First-principles data

compound, space group, system, theory, remark, result
"slab model of the monoclinic ZrO2 (001) surface (P21/c, free-standing, 6 cation layers)", -, "biaxial strain ε = -3%, bare surfaces", r²SCAN+rVV10, not checked against measurements; the k-mesh can miss a band edge, E_vac − E_CBM(bulk) averaged over both faces 3.49 eV
CH3CHCH2 adsorbed on Ni(111), -, -, r²SCAN+rVV10//rev-vdW-DF2, the same calculation in rev-vdW-DF2 missed its lab check on binding energies, "harmonic ΔG_ads at 200 °C, 10 Pa -0.05 eV; harmonic ΔG_ads at 300 °C, 10 Pa 0.22 eV; harmonic ΔG_ads at 400 °C, 10 Pa 0.48 eV"
"wz-GaN:Ca,Ti with 8.33% Ca and 8.33% Ti as percentages of all cation sites", -, "zero pressure, one Ga40Ca4Ti4N48 SQS", r²SCAN+rVV10, -, "mean Z*⊥(Ga), perpendicular to c 2.69 e; average Born effective charge of Ga along the c axis 2.81 e; mean Z*⊥(Ca), perpendicular to c 2.18 e; average Born effective charge of Ca along the c axis 2.43 e; mean Z*⊥(Ti), perpendicular to c 3.55 e; average Born effective charge of Ti along the c axis 4.04 e"
interstitial F in amorphous In-Ga oxide (In:Ga = 1:5), -, "charge -1, as a fluoride ion, with F bonded to Ga at 1.86 Å, Ga at 2.16 Å", r2SCAN meta-GGA, a learned potential made the glass, highest harmonic vibrational frequency of the defect atoms (host fixed) 485 cm⁻¹; net Bader charge of that fluorine atom -0.80 e
"ZnMe2 adsorbed on hydroxylated α-Al2O3(0001), with 15.3 bridging OH per nm²", -, "molecular adsorbate, areal density 0.73 nm⁻²", rev-vdW-DF2//r²SCAN+rVV10, not checked against measurements, E_ads (negative for stable adsorption) -0.55 eV
HF attack on the phosphosilicate glass (PSG) model cluster PO(OH)2-OSi(OH)3 in water with rupture of the P–O bond, -, "3 additional explicit water molecules, 1 M etchant, associative mechanism", ωB97M-V/C-PCM//B3LYP-D4, this method missed its lab check, maximum Gibbs energy rise from the reactants or any minimum to a later transition state at 25 °C 107.0 kJ/mol; log10 of the Eyring rate constant per bond (s⁻¹) at 25 °C and 1 M etchant -6.0
tetragonal P4mm PbTiO3(001) ferroelectric capacitor with Ag(001) electrodes under short-circuit boundary conditions, -, "17 cation planes thick, ending in PbO, fcc Ag strained to fit the film, abrupt single-domain model", LDA on r²SCAN+rVV10 geometries, "not checked against measurements; the electrode is strained by up to 5.0%; sensitive to the k-mesh; a band edge is near the Fermi level in r2SCAN+rVV10, so carriers may spill into the film", "E⊥ in the film (normal to the film plane, negative if opposing P) -4.1 MV/cm"
C at the coincidence interface of Mo(110) with N-terminated TiN(111), -, "one solute atom per 0.98 nm², matched at 14:13 surface cells, rotated by 0.8°, TiN strained by 0.2% and -2.7%", r2SCAN meta-GGA, "this method missed its lab check; an idealized interface, with no sites tried inside the TiN; the fracture surfaces are metastable", "Rice-Wang change in cleavage work per impurity atom (negative when embrittling), impurity left on the TiN side of the cleaved interface 0.63 eV; W_sep(segregated) − W_sep(clean) per unit area, solute on the TiN fracture surface 0.10 J m-2"
gaseous GeH, -, name: germylidyne radical, ωB97M-V//ωB97X-D3(BJ), -, Ge 4p weight in the excess-electron MO of the relaxed anion 100 %; excess-electron orbital RMS radius (optimised anion) 2.0 angstrom
rutile tin(IV) oxide, -, "point defect Ru_Sn, global-minimum configuration found for each charge state", HSE06 hybrid DFT, not checked against measurements, defect relaxation volume in charge state +1 at EF = E_VBM -5.4 Å3; Ω_rel for q = +1 with EF at the conduction-band minimum 3.4 Å3
zincblende zinc monosulfide, F-43m, "(Na_Zn + H_i) complex, charge 0, C3v symmetry, local vibrational mode: the 6th highest of 8, mostly of atoms other than the defect's H and Na, 2-fold degenerate, in a phonon gap", r2SCAN meta-GGA, "its lab check passed, but had no case like this", harmonic vibrational frequency 255 cm⁻¹; wavenumber ν̃ in the harmonic approximation for ²H on the defect's H site 246 cm⁻¹
PH3 adsorbed on Mo/Si-terminated tetragonal MoSi2(110), -, -, rev-vdW-DF2, this method missed its lab check on binding energies, "harmonic ΔG_ads at 200 °C, 10 Pa -0.39 eV; harmonic ΔG_ads at 300 °C, 10 Pa -0.17 eV; harmonic ΔG_ads at 400 °C, 10 Pa 0.05 eV"
amorphous oxide of Ga and Zn in the atomic ratio 1:1, -, "O vacancy (charge +1; the missing O was bonded to 2 Ga and 1 Zn; nearest metals Ga at 1.7 Å, Ga at 2.9 Å, Zn at 3.0 Å, Ga at 3.0 Å and Ga at 3.7 Å)", HSE06 on r²SCAN geometries, not checked against measurements; a learned potential made the glass; this form is never the stable one in HSE06, "rms EPR linewidth ΔB_rms (whole pattern, In, Ga and H hyperfine structure) 143.9 mT; RMS field spread σB of the whole In, Ga and H EPR hyperfine pattern about its center of gravity (largest single-nucleus contribution excluded) 3.3 mT; effective fraction of the ~160-atom cell over which the spin is delocalised (participation ratio) 0.017"
"wz-AlN:Ca,Ti with 16.7% Ca and 16.7% Ti as percentages of all cation sites", -, "zero pressure, one Al32Ca8Ti8N48 SQS", HSE06 on r²SCAN+rVV10 geometries, this method missed its lab check, theoretical bandgap energy (counting any defect levels) 2.5 eV
InGaZnO4, P2/m, "Al on Zn's site next to interstitial O, Ga and Zn ordered in rows, charge +1, C1 symmetry, atom: the defect's Al, with 5 O as neighbours", r2SCAN meta-GGA, -, "on-site IFC along the stiffest principal axis (rest of the lattice fixed) 23.6 eV/Å²; middle eigenvalue of the on-site force-constant matrix with all other atoms held fixed 22.5 eV/Å²; on-site IFC (softest axis, other atoms fixed) 20.9 eV/Å²"
"detachment of acac from SiH2 in SiH2OC(CH3)(CHC(CH3)(O))* on Ru(0001), with both fragments remaining adsorbed", -, acac: acetylacetonate, optB88-vdW//rev-vdW-DF2, not checked against measurements, ΔE_rxn (species adsorbed separately) 0.03 eV
H2O2-mediated Hf–O bond scission in the HfO2 model cluster Hf(OH)2F-OHf(OH)3 in water without cleavage of the etchant's O–O bond, -, "3 extra explicit H2O, [etchant] = 1 M, incoming ligand coordinates to the metal first", ωB97M-V/C-PCM//B3LYP-D4, "this method missed its lab check; includes the metal's uptake of water; the metal may hold too few waters; forms with a further bridge, which can be much lower, were left out", Gibbs energy change from the separated reactants to the fifth transition state (Hf–O bond rupture) at 25 °C -95.2 kJ/mol; Gibbs free energy of the product complex relative to the separated reactants at 25 °C -92.7 kJ/mol
Al at the Σ19 (116)[1-10] symmetric tilt grain boundary in bcc Mo, -, one solute atom per 0.61 nm², DFT (PBEsol), only its sign in r2SCAN was checked against measurements, "Rice-Wang strengthening energy per solute atom (positive = strengthening, negative = embrittling), solute left at its as-cleaved site -0.55 eV"
HfO2 with the monoclinic P21/c structure and 6.25% cationic substitution by Sn, -, "zero pressure, one Hf30Sn2O64 SQS", DFT (PBEsol), not checked against measurements, shortest axis of the pseudocubic unit cell 5.099 angstrom; intermediate-length cell edge in the pseudocubic setting 5.171 angstrom; longest pseudocubic lattice parameter 5.280 angstrom
La-doped wurtzite Al0.67Sc0.33N with La on 8.33% of cation sites, -, "(0001) film, in-plane biaxial strain -1%, a single quasi-random Al28Sc16La4N48 configuration", DFT-LDA, not checked against measurements, lattice parameter a 3.275 angstrom; lattice parameter c 5.085 angstrom
(0001) face of beta-Si3N4 carrying 6.0 NH2 sites and 6.0 NH sites per nm², -, "band of the antisymmetric Si-N stretch of NH bonded to two Si (one mode per cell) at the reacting site after the step N-H* + Si(nPr)Cl3 → N-Si(nPr)Cl2* + HCl, 1.5 nm² supercell", DFT (PBEsol), not checked against measurements; the product may have lower forms, IR intensity per cell from the dynamic dipole normal to the surface 110 km/mol
isolated Be⁰–Al⁰ atom pair, -, "lowest electronic state found, head-on collision, vs. center-of-mass energy", scalar-relativistic PBE0, not checked against measurements, distance of closest approach at 1 eV 1.756 angstrom; distance of closest approach at 3 eV 1.552 angstrom; distance of closest approach at 10 eV 1.251 angstrom; distance of closest approach at 30 eV 0.908 angstrom; distance of closest approach at 100 eV 0.614 angstrom; distance of closest approach at 300 eV 0.4151 angstrom
the gas-phase dissociative ionization e⁻ + ZnEt(NHMe) → ZnEt + NHMe⁺ (rearranged) + 2 e⁻, -, -, CCSD(T)//ωB97X-D3(BJ), not checked against measurements, thermodynamic threshold energy at 0 K 9.31 eV
elemental silicon (Si), -, "point defect Tl_Si, charge 0, spin 1/2, about C3v symmetry, nucleus: Si with 4 Si at 2.35 to 2.36 Å, 7.89 Å from the atom with the most spin, mean of 3 alike", PBEsol on HSE06 geometries, probably depends on the cell's size, Voronoi atomic spin population ρ 0.010 electrons